Simulation summary

We ran r²SCAN+rVV10 on the etch step CF4(g) → CF3 (on 3 Mo) + F (on 1 Mo) (CF4 breaking its C-F bond) on β-Mo$_{2}$N (001), clean surface (1.44 nm² cell) (remark: r2SCAN+rVV10's magnetism here may be an artefact; the surface is metastable, as it has a lower form) and found that its ΔZPE_ads (before reaction) is 0.01 eV and its zero-point vibrational energy correction to the reaction energy, separated reactants to product is -0.06 eV.

We ran r²SCAN+rVV10 on the reaction Ga(CH3)3(g) → Ga(CH3)2* + CH3* (dissociative adsorption; Ga(CH3)2 goes to the N atom and CH3 to the Ga atom) at two bonded surface atoms (bare Ga and bare N) on clean GaN(10-10), strained by +1.5% in its plane (1.35 nm² cell) and found that its zero-point vibrational energy (ZPVE) correction to the adsorption energy of the reactant before it reacts is 0.03 eV and its zero-point vibrational energy (ZPVE) correction to the reaction energy of the product relative to the separated reactants is 0.07 eV.

We ran r²SCAN+rVV10 on the etch step ClF(g) → Cl (on the site's neighbour Si and a further Si) + F (on the site's own Si), with the surface's Si-Si parted, and Si-Cl formed (the first reaction of ClF near the Si-Si dimer bond of (*Si)2(*SiCl)SiCl) on Si(100)-(2×1):Cl with one Cl per dimer atom (1.18 nm² cell) and found that its zero-point vibrational energy (ZPVE) correction to the pre-reaction adsorption energy is 0.02 eV.

We ran r²SCAN+rVV10 on the etch step (*GeCl)(*Si)2SiCl + Cl(g) → (*Si)2SiCl2 + *GeCl• (Cl• breaking the Si-Ge dimer bond, from the Si side) on Si$_{0.5}$Ge$_{0.5}$(100)-(2×1), with one Cl on each dimer atom (at a site where one Si atom starts bonded to Cl at 2.05, Si at 2.35, Si at 2.36, Ge at 2.47 Å, 1.22 nm² cell) (remark: one random arrangement of the alloy; without the halogen atom's spin-orbit coupling) and found that its ΔZPE_ads (before reaction) is 0.01 eV and its zero-point vibrational energy correction to the reaction energy, separated reactants to product is 0.04 eV.